DFT results

| Crystal | Space group | System | Theory | Remark | Result |
|---|---|---|---|---|---|
| HfV2PtS8 | C2/m | - | GGA-PBEsol | - | theoretical density 5.406 g/cm3; ⟨dNN⟩ 2.378 Å; lattice parameter a 11.96 Å; lattice parameter b 6.578 Å; length of lattice vector c 6.923 Å; ∠(a, c) of the conventional cell 124.3 deg |
| K2NaYI6 | R3 | - | r2SCAN+SOC | - | volume per atom 43.8 Å³ per atom |
| Sn2Cu | C2/c | - | PET-OMAD-S (machine-learned potential) | doubtful | volume per atom 21.6 Å³ per atom |
| HfCoZn | Cmcm | [100] axis strained by +1.5%, remaining dimensions unchanged | HSE12s+SOC | - | mean density of states in a window of roughly ±0.2 eV centred on EF 0.468 states/eV per atom |
| Ba2V3O9 | P2_1 | biaxial ε∥ = -1%, (001) plane | HSE12 | - | maximum local spin moment 0.787 μB; strain energy per atom 1.147 meV/atom; mean in-plane stress σ∥ (positive = tensile) -1.228 GPa |
| BaAgO2 | P4/mmm | - | HSE | - | volume per atom 16.7 Å³ per atom |
| ordered Ba2Sn0.5Si0.5O4 | Pm | - | r²SCAN | - | theoretical density 5.263 g/cm3; ⟨dNN⟩ 2.038 Å; lattice parameter a 5.977 Å; lattice parameter b 6.123 Å; length of lattice vector c 7.579 Å; ∠(a, c) of the conventional cell 110.4 deg |
| MgTlBi | F-43m | - | TM | - | average electron effective mass 0.16 m₀ |